Computed values

Crystal  Symmetry  System  Theory  Remark  Result
rhombohedral manganese iron bromide MnFeBr4  R-3m, #166  -  r²SCAN  -  maximum site-projected spin moment 4.598 Bohr magnetons
tetragonal Y5Ir4Ni intermetallic  P4/mmm, #123  (101) surface plane, 9.8-Å-thick slab  PBEsol  -  surface energy per unit area 1.96 J/m²
Ti2Os3RuSi2  Pn-3m  -  PBEsol  -  calculated bandgap energy 0.00 eV
NaIn2GaI4  P2/m  neutral Ga vacancy, 32-atom cell, from the pure elements  HSE06  doubtful: it includes the strain energy of another functional's geometry  E_form 0.69 eV
cubic potassium sodium antimonide KNa2Sb(110)  Fm-3m, #225  13.6-Å-thick slab  vdW-DF-cx  -  ionisation energy 2.74 eV
orthorhombic V3WRu2 intermetallic  Cmmm, #65  (010) surface plane, 6.4-Å-thick slab  PET-OMat-S (machine-learned potential)  -  surface energy per unit area 2.89 J/m²
triclinic Nb3Rh7 intermetallic  P-1, #2  -  HISS  -  D(E) averaged from about 0.4 eV below to about 0.4 eV above E_F 0.458 states/eV per atom
hexagonal VMoS3Te  P-6m2, #187  Re dopant on a Mo site (Re_Mo) (next to 6 S), substituted fraction x = 1/6  PBEsol  -  D(E) averaged from about 0.4 eV below to about 0.4 eV above E_F 0.560 states/eV per atom; total spin magnetic moment of the cell 0.000 Bohr magnetons; maximum site-projected spin moment 0.000 Bohr magnetons
Li3ClI2  Imm2  (100) surface, 8.6 Å film  r²SCAN  -  surface energy per unit area 0.16 J/m²
TaNi5  F-43m  Fe substituting for Ni (16-fold site), 1 in 20  vdW-DF-cx  doubtful: it includes the strain energy of another functional's geometry  substitution energy E_sub 0.56 eV
thortveitite (Sc2Si2O7)  C2/m  Pd substituting for Sc, 25% Pd  PBEsol+SOC  -  total spin magnetic moment of the cell 0.997 Bohr magnetons; maximum site-projected spin moment 0.598 Bohr magnetons; maximum absolute local orbital moment 0.146 Bohr magnetons
monoclinic BaAu3TlIn2 intermetallic  Pm, #6  -  TM  doubtful: it includes the strain energy of another functional's geometry  formation energy from the elements -0.39 eV per atom
Ba2AgCu  R3m  -  PBEsol  -  formation energy from the elements -0.12 eV per atom
CsReCl6  R-3  (11-20) surface, 14.0 Å film  HSE06  -  net magnetic moment μ 0.25 μB per atom
6R-tantalum diselenide  -  -  r²SCAN  -  D(E) averaged from about 0.4 eV below to about 0.4 eV above E_F 0.536 states/eV per atom
orthorhombic AuCu6Ga intermetallic  Amm2, #38  -  r²SCAN  -  D(E) averaged from about 0.4 eV below to about 0.4 eV above E_F 0.269 states/eV per atom
cubic LiTaCoAl intermetallic  F-43m, #216  neutral Al on the Ta site (Al_Ta), calculated in a cell of 32 atoms  LDA  -  total spin magnetic moment of the cell 0.011 Bohr magnetons; maximum site-projected spin moment 0.001 Bohr magnetons
tetragonal Ti3RuPd4 intermetallic  P4/mmm, #123  neutral Ti monovacancy (V_Ti) (14-fold site), calculated in a cell of 32 atoms  PBEsol  -  D(E) averaged from about 0.4 eV below to about 0.4 eV above E_F 0.602 states/eV per atom
Ti2VC  P63/mmc  -  r²SCAN  -  unit-cell edge length a 2.957 angstrom; c 14.03 angstrom; density 4.961 g/cm^3; mean distance to the closest neighbouring atom 2.287 angstrom; minimum nearest-neighbour distance 2.098 angstrom
trigonal titanium tin sulfide TiSnS4  P-3m1, #164  Al dopant on a Ti site (Al_Ti), 12.5% Al substitution  HSE12s  doubtful  total spin magnetic moment of the cell 0.500 Bohr magnetons; maximum site-projected spin moment 0.083 Bohr magnetons
orthorhombic Ni4Cu3Al7 intermetallic  Amm2, #38  Zn dopant on a Ni site (Zn_Ni) (site 3 of 4), 12.5% Zn substitution  r²SCAN  -  D(E) averaged from about 0.4 eV below to about 0.4 eV above E_F 0.272 states/eV per atom
Y2Au3Ga4Al  C222  Hf substituting for Y, 1 in 6  MS1  -  D(E) averaged from about 0.4 eV below to about 0.4 eV above E_F 0.341 states/eV per atom
orthorhombic Ti3B3N  Cmcm, #63  -  PBEsol  -  D(E) averaged from about 0.4 eV below to about 0.4 eV above E_F 0.318 states/eV per atom; Hill-averaged shear modulus G_H 191.7 GPa; modulus of elasticity (Hill average) 459.0 GPa; Hill-averaged Poisson ratio 0.197; isotropic aggregate V_P 10.21 km s⁻¹; transverse elastic wave velocity in the polycrystal 6.271 km s⁻¹
orthorhombic VPd2Cu intermetallic  Cmmm, #65  -  PBEsol+DMFT  -  long-time d-shell moment in the paramagnet (maximum over sites) 0.836 Bohr magnetons; largest instantaneous d-shell moment m_inst 2.135 Bohr magnetons; quasiparticle mass enhancement 1/Z 1.543
rhombohedral Ta5Mo2 intermetallic  R-3m, #166  (0001) surface plane, 13.0-Å-thick slab  r²SCAN  -  work function Φ 3.65 eV
Nb5V  C2/m  -  HSE12s  -  D(E) averaged from about 0.2 eV below to about 0.2 eV above E_F 1.288 states/eV per atom
PdZrSb2  P4/nmm  -  PBEsol  -  bulk modulus K 111 GPa
monoclinic strontium silver zirconium sulfide Sr2Ag2ZrS5(010)  C2/m, #12  3.9-Å-thick slab  HSE06  -  mean distance to the closest neighbouring atom 2.457 angstrom; vertical distance between the film's topmost and bottommost nuclei 3.121 angstrom; minimum nearest-neighbour distance 2.341 angstrom
hexagonal Zr6FeSn2 intermetallic  P-62m, #189  -  vdW-DF3-opt1  -  calculated bandgap energy 0.00 eV
monoclinic niobium titanium tin sulfide NbTi2Sn2S10  C2/m, #12  -  r2SCAN+SOC  -  calculated bandgap energy 0.00 eV
monoclinic Zn6SSe2Te3  Cm, #8  neutral S on the Te site (S_Te) (site 2 of 3), 24-atom supercell, elemental reference states  PBEsol+D3  doubtful: it includes the strain energy of another functional's geometry  E_form -0.57 eV
B2 RuV  Pm-3m, #221  Zn dopant on a vanadium site (Zn_V), substituted fraction x = 1/16  r2SCAN-L  -  D(E) averaged from about 0.4 eV below to about 0.4 eV above E_F 1.351 states/eV per atom